First-principles data

r²SCAN+U+rVV10 run on monoclinic CuUBr₆ (C2, monoclinic) finished: magnetic moment per atom = 0.00 μB/atom
r²SCAN+U run on monoclinic K₂NpI₄Cl₂ (C2/m, monoclinic) finished: magnetic moment per atom = 0.00 μB/atom
DFT-r2SCAN run on orthorhombic La₄Cu₃Ag (Pmm2, orthorhombic) finished: magnetic moment per atom = 0.08 μB/atom
DFT-r2SCAN run on tetragonal LaMnRuC₂ (I4̄m2, tetragonal) finished: magnetic moment per atom = 0.47 μB/atom
DFT-r2SCAN run on tetragonal Fe₄CoPtSi₂ (P4̄m2, tetragonal) finished: magnetic moment per atom = 1.38 μB/atom
DFT-r2SCAN run on monoclinic TlMn₃Se₅ (C2/m, monoclinic) finished: magnetic moment per atom = 1.33 μB/atom
DFT-r2SCAN run on orthorhombic Zr₁₁Ni₄Au₉ (Cmmm, orthorhombic) finished: magnetic moment per atom = 0.00 μB/atom
r²SCAN+U+rVV10 run on monoclinic KLiCrCl₆ (C2, monoclinic) finished: magnetic moment per atom = 0.22 μB/atom
r²SCAN+rVV10 run on triclinic Rb₂Cl₁₃ (P1̄, triclinic) finished: magnetic moment per atom = 0.00 μB/atom
DFT-r2SCAN run on LiMnPuO6 (P-31c) finished: magnetic moment per atom = 0.44 μB/atom
r²SCAN+U run on monoclinic Ba₂CaCuSb₂F₁₄ (C2/c, monoclinic) finished: magnetic moment per atom = 0.05 μB/atom
r²SCAN+rVV10 run on FeGa2S4 (P-3m1) finished: magnetic moment per atom = 0.00 μB/atom
DFT-r2SCAN run on hexagonal Hf₃Zr₃MnSb₂ (P6̄2m, hexagonal) finished: magnetic moment per atom = 0.00 μB/atom
DFT-r2SCAN run on Na6CdF12 (R-3) finished: magnetic moment per atom = 0.21 μB/atom
r²SCAN+rVV10 run on tetragonal Sr₈SnBi₅ (I4̄, tetragonal) finished: magnetic moment per atom = 0.00 μB/atom
DFT-r2SCAN run on EuCoAs2 (Cmcm) finished: magnetic moment per atom = 0.00 μB/atom